DFT results

r²SCAN+rVV10 predicts that Cs$_{2}$Ag$_{3}$TlP$_{2}$ (R3m) has a theoretical smallest direct band-gap energy E$_{g}$,dir of 1.27 eV.

DFT-HSE06 predicts that Li$_{2}$Ba$_{3}$C$_{6}$S$_{4}$ (R-3m) has a theoretical smallest direct band-gap energy E$_{g}$,dir of 0.26 eV.

r²SCAN+rVV10 gives Cs2AuCrBr6 (I4/mmm) a theoretical smallest direct band-gap energy E$_{g}$,dir of 1.21 eV.

DFT-HSE06 predicts that ordered Cs$_{0.4}$Li$_{0.6}$I (C2/m) has a theoretical smallest direct band-gap energy E$_{g}$,dir of 4.96 eV.